DFT results

| Formula | Case | Theory | Remark | Energy relative to the polar o-phase (Pca2_1) [meV per formula unit] |
|---|---|---|---|---|
| HfO2:La,Gd (antipolar Pbca, La = 6.25% of cations, Gd = 6.25% of cations, compensating V_O = 3.12% of O sites) | stress-free, one quasi-random Hf28La2Gd2O62 cell | r2SCAN | not checked against measurements | -3.8 |
| indium and niobium co-doped HfO2, antipolar orthorhombic phase (Pbca), at 12.5% and 12.5% of cation sites, respectively | stress-free, one quasi-random Hf24In4Nb4O64 cell | HSE06 on r²SCAN+rVV10 geometries | not checked against measurements | -7.6 |
| orthorhombic antipolar ZrO2 (space group No. 61, Pbca) containing titanium on 18.8% of its cation sites | stress-free, one quasi-random Zr26Ti6O64 cell | LDA | not checked against measurements | -7.2 |
| tantalum and nitrogen co-doped monoclinic Hf0.5Zr0.5O2 (P21/c) with cation-site and anion-site dopant fractions of 3.12% and 1.56% respectively | stress-free, one quasi-random Zr16Hf15TaO63N cell | LDA | not checked against measurements | -47.0 |
| (Gd, Nb) co-doped monoclinic Hf0.5Zr0.5O2 (P21/c) with 12.5% Gd and 12.5% Nb on the cation sites | stress-free, one quasi-random Hf12Zr12Gd4Nb4O64 cell | r2SCAN | not checked against measurements | -29.0 |
| antipolar Pbca phase of Hf0.5Zr0.5O2 with 6.25% of anion sites occupied by N and 3.12% of O sites left vacant for charge compensation | stress-free, one quasi-random Hf16Zr16O58N4 cell | LDA | not checked against measurements | 6.9 |
| beryllium-doped HfO2, antipolar orthorhombic phase (Pbca), 3.12% of cation sites doped, 1.56% of oxygen sites vacant as compensation | stress-free, one quasi-random Hf31BeO63 cell | PBEsol | not checked against measurements | -10.3 |
| beryllium-doped Hf0.5Zr0.5O2, antipolar orthorhombic phase (Pbca), 3.12% of cation sites doped, 1.56% of oxygen sites vacant as compensation | stress-free, one quasi-random Zr16Hf15BeO63 cell | PBEsol | not checked against measurements | -5.1 |